Calculated properties

Task: estimate the PBEsol on HSE06 geometries result for Na substituting for Zn next to an O vacancy in wurtzite zinc oxide (P6₃mc) (charge 0, spin 1/2, about Cs symmetry, nucleus: Zn with 3 O at 1.93 to 1.94 Å, with the most spin, mean of 2 alike) (remark: this charge is never the stable one; the isotropic part lacks core polarization).
Answer: ⁶⁷Zn isotropic hyperfine interaction A_iso 97.9 MHz and axial hyperfine parameter b(⁶⁷Zn) (where A∥ = a + 2b) 5.76 MHz